Simulation summary

We ran r²SCAN+rVV10 with HSE06 band edges on the point defect C_i in rhombohedral Bi2Se3 (remark: a lower state may be missing; a charge may not be stable; this method missed its lab check on levels) and found that its zero-phonon line (ZPL) for hole capture at q = +3 is 0.41 eV, its dFC (hole capture, initial charge state +3) is 0.29 eV, its average phonon energy for hole capture in charge state +3 is 23 meV, its lower bound on the electron–phonon coupling strength (Huang–Rhys S) for hole capture at defect charge +3 is 12.6 and its classical activation energy for non-radiative capture of a hole by the defect with charge +3 is 0.01 eV.

We ran DD-RSH-CAM on the point defect Fe_i in tetragonal ordered Mg0.5Zn0.5Se (P-4m2) (ordered alloy) (remark: a lower state may be missing; this method missed its lab check on levels) and found that its zero-phonon line (ZPL) for hole capture at q = +1 is 2.61 eV, its dFC (hole capture, initial charge state +1) is 0.96 eV, its emission peak energy for radiative hole capture in charge state +1 is 1.65 eV and its photoluminescence linewidth at 300 K for recombination of a valence-band hole with the defect in charge state +1 is 0.54 eV.

We ran r²SCAN+rVV10 with HSE06 band edges on interstitial Ti in rock-salt PbSe (Fm-3m) (remark: a lower state may be missing; a charge may not be stable; this method missed its lab check on levels) and found that its zero-phonon line (ZPL) for hole capture at q = +3 is 0.54 eV, its dFC (hole capture, initial charge state +3) is 0.24 eV, its average phonon energy for hole capture in charge state +3 is 18 meV, its lower bound on the electron–phonon coupling strength (Huang–Rhys S) for hole capture at defect charge +3 is 13.3, its classical activation energy for non-radiative capture of a hole by the defect with charge +3 is 0.09 eV and its photoluminescence linewidth at 300 K for recombination of a valence-band hole with the defect in charge state +3 is 0.27 eV.

We ran HSE06 on Sn on S's site in Ge4SeS3 (P-1) (an ordered alloy, on the 2i site with 3 Ge neighbours at a mean 2.43 Å) (remark: a charge may not be stable) and found that its zero-phonon line (ZPL) for hole capture at q = -1 is 0.90 eV, its dFC (hole capture, initial charge state -1) is 0.27 eV, its average phonon energy for hole capture in charge state -1 is 18 meV, its lower bound on the electron–phonon coupling strength (Huang–Rhys S) for hole capture at defect charge -1 is 14.7, its classical activation energy for non-radiative capture of a hole by the defect with charge -1 is 0.37 eV and its emission peak energy for radiative hole capture in charge state -1 is 0.63 eV.